Simulation summary

Compound  Symmetry  Theory  Result
α-quartz-type GaAsO4  P3121  HSE06  Nv*K* (electrons, HSE06) 1; HSE06 conduction-band effective mass in the light-mass direction 0.41 m_0; largest principal electron effective mass (HSE06) 0.45 m_0; HSE06 minimum direct CB1–CB2 splitting near the CBM 1.36 eV; assured Nv*K* for electrons (HSE06) 1; assured DOS mass md* for electrons from HSE06 0.43 m_0
rhombohedral Al₄C₃  -  HSE06  Nv*K* (electrons, HSE06) 3.9; HSE06 conduction-band effective mass in the light-mass direction 0.28 m_0; largest principal electron effective mass (HSE06) 0.97 m_0; HSE06 minimum direct CB1–CB2 splitting near the CBM 1.49 eV; assured Nv*K* for electrons (HSE06) 3.9; assured DOS mass md* for electrons from HSE06 0.92 m_0
orthorhombic SrHfO₃  Pnma, No. 62  HSE06  Nv*K* (electrons, HSE06) 1.2; HSE06 conduction-band effective mass in the light-mass direction 0.55 m_0; largest principal electron effective mass (HSE06) 0.81 m_0; HSE06 minimum direct CB1–CB2 splitting near the CBM 0.03 eV; assured Nv*K* for electrons (HSE06) 1.2; assured DOS mass md* for electrons from HSE06 0.77 m_0
Al₃O₃(PO₄)  R3m, No. 160  HSE06  Nv*K* (electrons, HSE06) 1; HSE06 conduction-band effective mass in the light-mass direction 0.44 m_0; largest principal electron effective mass (HSE06) 0.44 m_0; assured Nv*K* for electrons (HSE06) 1; assured DOS mass md* for electrons from HSE06 0.43 m_0; minimum vertical separation between the two lowest conduction bands near the CBM (HSE06, up to 5 eV) 3.30 eV
CdCN₂  R3̄m, No. 166  HSE06  Nv*K* (electrons, HSE06) 3.2; HSE06 conduction-band effective mass in the light-mass direction 0.51 m_0; largest principal electron effective mass (HSE06) 0.81 m_0; assured Nv*K* for electrons (HSE06) 1.5; assured DOS mass md* for electrons from HSE06 0.93 m_0; minimum vertical separation between the two lowest conduction bands near the CBM (HSE06, up to 5 eV) 3.33 eV
SrTeO₃  P2₁/c, No. 14  HSE06  Nv*K* (electrons, HSE06) 2.3; HSE06 conduction-band effective mass in the light-mass direction 0.82 m_0; largest principal electron effective mass (HSE06) 4.37 m_0; HSE06 minimum direct CB1–CB2 splitting near the CBM 0.10 eV; assured Nv*K* for electrons (HSE06) 2.3; assured DOS mass md* for electrons from HSE06 2.21 m_0
Zn₂Sn₃O₈  P6₃mc, No. 186  HSE06  Nv*K* (electrons, HSE06) 1; HSE06 conduction-band effective mass in the light-mass direction 0.25 m_0; largest principal electron effective mass (HSE06) 0.30 m_0; HSE06 minimum direct CB1–CB2 splitting near the CBM 2.02 eV; assured Nv*K* for electrons (HSE06) 1; assured DOS mass md* for electrons from HSE06 0.27 m_0
Ga₈O₅(BO₄)(BO₃)₃  Cm, No. 8  HSE06  Nv*K* (electrons, HSE06) 1; HSE06 conduction-band effective mass in the light-mass direction 0.41 m_0; largest principal electron effective mass (HSE06) 0.47 m_0; HSE06 minimum direct CB1–CB2 splitting near the CBM 1.86 eV; assured Nv*K* for electrons (HSE06) 1; assured DOS mass md* for electrons from HSE06 0.43 m_0